DFT results

When Al₆CrHf [P4/mmm, no. 123] is calculated with PBEsol, the ρ is 5.236 g/cc, the mean distance to the closest neighbouring atom is 2.721 Å, the cell parameter a is 3.848 Å, the unit-cell edge length c is 8.402 Å and the mean Hf-site bond distance (CN = 12) is 2.866 Å.